Task: estimate the DFT (r2SCAN) result for the (010) surface of Ge3SiC4 in Cm (13.0 Å film) (remark: doubtful: it includes the strain energy of another functional's geometry).
Answer: surface energy 0.91 J/m²

Task: estimate the DFT (PBEsol) result for SnGeSeTe(010) surface in Cc (8.4 Å film).
Answer: surface energy 0.27 J/m²

Task: estimate the PET-OMAD-S (machine-learned potential) result for the (101) surface of WRh in P4/mmm (8.9 Å film).
Answer: surface energy 2.59 J/m²

Task: estimate the DFT (LDA) result for a (10-10) slab of rhodium gallium germanide (Rh$_2$Ga$_2$Ge) in P-3m1 (14.3 Å film) (remark: doubtful: it includes the strain energy of another functional's geometry).
Answer: surface energy 1.74 J/m²

Q: What does SevenNet-0 (machine-learned potential) give for a (001) slab of Sr-La-Co compound SrLaCo in Cmcm (3.9 Å film)?
A: The surface energy is 0.41 J/m².

Q: What does DFT (r2SCAN) give for a (100) slab of Mg-Zn-Ga compound Mg$_3$ZnGa$_4$ in Immm (7.5 Å film)?
A: The surface energy is 0.66 J/m².

Q: What does DFT (PBEsol) give for the (101) surface of CaTaIr in P4/nmm (11.2 Å film)?
A: The surface energy is 1.68 J/m².

Q: What does r²SCAN+D3(BJ)-ATM give for a (100) slab of mercury zinc telluride (Hg$_3$ZnTe$_4$) in I-42m (16.0 Å film) (remark: doubtful: it includes the strain energy of another functional's geometry)?
A: The surface energy is 0.49 J/m².

Task: estimate the DFT (r2SCAN) result for Mo$_2$AsS$_2$(010) surface in P2$_1$/m (6.3 Å film).
Answer: surface energy 1.25 J/m²

Task: estimate the HISS result for the (010) surface of CdHg2Se3 in Cc (13.0 Å film) (remark: doubtful: it includes the strain energy of another functional's geometry).
Answer: surface energy 0.27 J/m²

Q: What does DFT (PBEsol) give for CaCo$_2$B$_2$N(100) surface in I4/mmm (5.1 Å film)?
A: The surface energy is 2.28 J/m².

Task: estimate the MACE-MPA-0 (machine-learned potential) result for a (10-11) slab of Mg-Au-In compound Mg$_4$Au$_2$In in R-3m (11.9 Å film).
Answer: surface energy 0.63 J/m²

Task: estimate the PET-OMat-S (machine-learned potential) result for a (10-11) slab of Ta-Mo compound Ta$_2$Mo$_5$ in R-3m (7.6 Å film).
Answer: surface energy 3.18 J/m²

Q: What does DFT (PBEsol) give for a (100) slab of chromium manganese zinc fluoride (Cr$_2$MnZnF$_8$) in C2/m (6.8 Å film) (remark: not the ground state)?
A: The surface energy is 0.46 J/m².

Task: estimate the r²SCAN+rVV10 result for the (100) surface of TaFeSi in Pnma (12.2 Å film) (remark: doubtful: it includes the strain energy of another functional's geometry).
Answer: surface energy 3.35 J/m²

Task: estimate the DFT (r2SCAN) result for a (110) slab of Ag-Cu compound AgCu$_4$ in P4/mmm (7.6 Å film).
Answer: surface energy 1.48 J/m²

Task: estimate the r²SCAN+rVV10 result for the (010) surface of La2NiPtO6 in P21/c (8.5 Å film) (remark: doubtful: it includes the strain energy of another functional's geometry).
Answer: surface energy 1.79 J/m²

Task: estimate the DFT (r2SCAN) result for a (001) slab of Ta-W compound Ta$_2$W in Cmcm (9.2 Å film).
Answer: surface energy 2.85 J/m²

Task: estimate the PBEsol+D3(BJ) result for a (001) slab of cesium silver bromide (CsAgBr$_2$) in P4/nmm (10.1 Å film) (remark: doubtful: it includes the strain energy of another functional's geometry).
Answer: surface energy 0.21 J/m²

Task: estimate the BEEF-vdW result for a (10-10) slab of Mg-Rh-Cu compound Mg$_3$RhCu$_2$ in P-3m1 (7.6 Å film) (remark: doubtful: it includes the strain energy of another functional's geometry).
Answer: surface energy 1.24 J/m²

Q: What does hybrid DFT (HSE06) give for MgSiPAs(010) surface in Cc (12.4 Å film)?
A: The surface energy is 0.79 J/m².

Task: estimate the hybrid DFT (HSE06) result for the (110) surface of RhCo4 in I4/mmm (3.6 Å film) (remark: doubtful: it includes the strain energy of another functional's geometry).
Answer: surface energy 1.90 J/m²

Task: estimate the TM result for Ta$_4$InSe$_4$S$_4$(001) surface in F-43m (10.4 Å film) (remark: doubtful: it includes the strain energy of another functional's geometry).
Answer: surface energy 0.41 J/m²

Task: estimate the DFT (r2SCAN) result for In$_5$N$_2$P$_2$Sb(100) surface in I-4m2 (7.8 Å film) (remark: doubtful: it includes the strain energy of another functional's geometry).
Answer: surface energy 0.54 J/m²